First-principles data

high-temperature clinoenstatite (MgO$_{3}$Si), self-trapped hole (STH)
functional: DFT (r2SCAN)
stabilisation energy of the self-trapped state: 0.91 eV
trap level above the valence band edge: 2.34 eV
strain energy of the distorted lattice: 1.43 eV
hopping barrier: 0.42 eV

Sc4GeS2 (space group Cmcm), dilute Mn solute
functional: DFT (r2SCAN)
remark: it replaces Ge
ΔH$_{soln}$ (at solute saturation): 0.48 eV
misfit volume ΔV: 3.0 Å³ per solute atom
magnetic moment m of the solute: 3.9 μB

4H-CSi, Sr$_\text{Si}$ center, Wyckoff site 2a, x = 0, y = 0, z = 0
functional: DD-RSH-CAM
E(-/2-) - E$_{VBM}$: 2.02 eV
E$_{CBM}$ - E(-/2-): 1.34 eV

AsBaFZn (space group P4/nmm), H$_\text{i}$ center
functional: r2SCAN with HSE06 band edges
E(+/0) - E$_{VBM}$: 0.99 eV
donor ionization energy (+/0): 0.01 eV

pyrite CuTe$_{2}$, V$_\text{Cu}^{×}$ center, μ_Cu at the Cu-rich limit
functional: DFT (r2SCAN)
defect formation energy: 0.6 eV

grossite (Al$_{4}$CaO$_{7}$), (100) surface plane, terminated by a half layer of CaO, with AlO$_{2}$ beneath, from the bulk band edges
functional: hybrid DFT (HSE06)
IP: 7.3 eV

wurtzite BeO, B$_\text{Be}$–B$_\text{Be}$
functional: DFT (r2SCAN)
remark: the host may rearrange around B_Be–B_Be(-4); B_Be–B_Be(-4) may not be converged
binding energy of the complex for (B$_\text{Be}$–B$_\text{Be}$)′′′′ formed from B$_\text{Be}$′′′ + B$_\text{Be}$′ (energy released on pairing): 2.69 eV

BaO$_{12}$Sr$_{3}$Ti$_{4}$ (space group I4mm), oxygen vacancy (V$_\text{O}$) diffusion, ion charge: -2, path: the easiest
functional: HSE06 on a learned potential's paths
barrier height for migration: 0.42 eV

As$_{2}$Cd (space group I4$_{1}$22), (211) surface plane, terminated by a half layer of Cd, with As beneath
functional: r2SCAN+rVV10
WF: 4.7 eV

baddeleyite-type HfO$_{2}$, Ti$_\text{Hf}$–Ca$_\text{Hf}$
functional: PBE0
binding energy of the complex for (Ca$_\text{Hf}$–Ti$_\text{Hf}$)′′ formed from Ca$_\text{Hf}$′′ + Ti$_\text{Hf}^{×}$ (energy released on pairing): 0.35 eV
binding energy of the complex for (Ca$_\text{Hf}$–Ti$_\text{Hf}$)′′′ formed from Ca$_\text{Hf}$′′ + Ti$_\text{Hf}$′ (energy released on pairing): -0.31 eV

paralstonite BaC$_{2}$CaO$_{6}$, V$_\text{O}$ center, 6g (0.19, 0.51, 0.64), in the defect's most favourable growth limit
functional: r2SCAN with HSE06 band edges
remark: further charges may be stable
formation energy (charge +2, Fermi level at VBM): -2.02 eV
formation energy (charge +1, Fermi level at VBM): -0.40 eV
formation energy (charge 0, Fermi level at VBM): 1.96 eV

periclase (MgO), C$_\text{Mg}$ center
functional: r2SCAN with HSE06 band edges
remark: further charges may be stable
no. of unpaired e⁻ (charge +2): 0.00
no. of unpaired e⁻ (charge +1): 1
no. of unpaired e⁻ (charge 0): 0.00
no. of unpaired e⁻ (charge -2): 2